Ca7La in P-6m2, -3% isotropic strain within the (0001) plane by PBEsol → density of states within about 0.2 eV of the Fermi level 1.441 states/eV per atom, energy relative to the unstrained cell 12.89 meV/atom, mean in-plane stress, positive in tension -1.673 GPa
NbZr2O6 in P-3m1 by PBE (remark: doubtful: the average over energy may be far from the value at the Fermi level itself, and can even change the other way) → density of states within about 0.2 eV of the Fermi level 0.669 states/eV per atom
LaBiFe2O6 in P4/mmm by PBE → net moment 0.57 μB/atom
t-hafnia, -1% isotropic strain within the (110) plane by HSE06@PBE → theoretical smallest direct gap 6.531 eV; vs expt.: unstrained HfO2 (phase not stated): smallest direct gap = 5.9 eV